When Ba₁₂Cl₅F₁₉ (space group P-62m) is calculated with r²SCAN, the Ba–F nearest-neighbor distance is 2.51 angstrom and the Ba–Cl nearest-neighbor distance is 3.32 angstrom.